r²SCAN predicts that orthorhombic ordered BaMg0.5Cd1.5Ge2 [C222] has a lowest Γ-point phonon frequency excluding acoustic modes (imaginary reported as negative) of 40.57 cm^-1.

GGA-PBEsol predicts that trigonal In3PSb2 [P3m1] (remark: metallic, and in good metals electrons carry most of the heat; the lattice part leaves out scattering by electrons, so may be too high) has a lowest Γ-point phonon frequency excluding acoustic modes (imaginary reported as negative) of 29.66 cm^-1, an average κ_L at 300 K of 8.434 W/(m·K), a lattice contribution to the thermal conductivity normal to the c axis at 300 K of 8.668 W/(m·K), a lattice thermal conductivity parallel to c (300 K) of 7.966 W/(m·K) and a directionally averaged lattice thermal conductivity at 300 K without isotope scattering of 8.472 W/(m·K).

GGA-PBEsol gives SrO2 [C2/c] (-0.75% biaxial strain in the (001) plane) a lowest Γ-point phonon frequency excluding acoustic modes (imaginary reported as negative) of 106.8 cm^-1, an average κ_L at 300 K of 4.504 W/(m·K) and a directionally averaged lattice thermal conductivity at 300 K without isotope scattering of 4.512 W/(m·K).

MACE-MPA-0 (machine-learned potential) predicts that hexagonal Ta4SnC2As [P-6m2] has a lowest Γ-point phonon frequency excluding acoustic modes (imaginary reported as negative) of 52.54 cm^-1.

GGA-PBEsol predicts that tetragonal Ir4PtAl5 [P4/mmm] has a lowest Γ-point phonon frequency excluding acoustic modes (imaginary reported as negative) of 46.21 cm^-1.

HSE gives V4NiPd [Cmmm] (+1.5% biaxial strain in the (001) plane) a lowest Γ-point phonon frequency excluding acoustic modes (imaginary reported as negative) of 71.23 cm^-1.

rVV10 predicts that CrAu3 [Pm-3m] has a lowest Γ-point phonon frequency excluding acoustic modes (imaginary reported as negative) of 75.26 cm^-1.

rVV10 predicts that trigonal TiSnPtSe6 [P3m1] (biaxial ε_∥ = +1.2%, (0001) plane) has a lowest Γ-point phonon frequency excluding acoustic modes (imaginary reported as negative) of 22.12 cm^-1.

vdW-DF2 gives InYTe2 [R3m] (on the lattice of InBiTe2) a lowest Γ-point phonon frequency excluding acoustic modes (imaginary reported as negative) of 38.91 cm^-1.

r²SCAN gives rhombohedral Ba3Zn3SbAs2H3 [R3] a lowest Γ-point phonon frequency excluding acoustic modes (imaginary reported as negative) of 71.47 cm^-1, a one-third of the trace of the high-frequency dielectric tensor of 9.705 and a long-wavelength index of refraction (isotropic average) of 3.115.

r²SCAN+D3(BJ)-ATM gives hexagonal BaHSCl [P63mc] a lowest Γ-point phonon frequency excluding acoustic modes (imaginary reported as negative) of 47.40 cm^-1, a one-third of the trace of the high-frequency dielectric tensor of 3.192, a long-wavelength index of refraction (isotropic average) of 1.787 and a birefringence (n_e − n_o) of -0.064.

r²SCAN predicts that monoclinic Sr2CAs2ClBr [Cm] (-1.5% strain along [010], no Poisson relaxation) has a lowest Γ-point phonon frequency excluding acoustic modes (imaginary reported as negative) of 38.82 cm^-1.

GGA-PBEsol gives orthorhombic TiNb2Mo3 [Cmm2] (biaxial ε_∥ = +1.2%, (100) plane) a lowest Γ-point phonon frequency excluding acoustic modes (imaginary reported as negative) of 64.58 cm^-1.

HSE06+D3(BJ) gives orthorhombic SO2 [Pmc21] a lowest Γ-point phonon frequency excluding acoustic modes (imaginary reported as negative) of 25.60 cm^-1.

HSE gives tetragonal Ba2CdWO6 [I4/m] (under 2 GPa) a lowest Γ-point phonon frequency excluding acoustic modes (imaginary reported as negative) of 35.35 cm^-1.

GGA-PBEsol gives tetragonal NbVMo2 [P4/mmm] a lowest Γ-point phonon frequency excluding acoustic modes (imaginary reported as negative) of 192.8 cm^-1, a basal-plane ρ_e-ph at 300 K of 4.865 micro-ohm cm, a c-axis electron-phonon resistivity at 300 K of 4.902 micro-ohm cm, an electron-phonon mass enhancement parameter λ of 0.294 and an electronic MFP λ_e (T = 300 K) of 13.44 nm.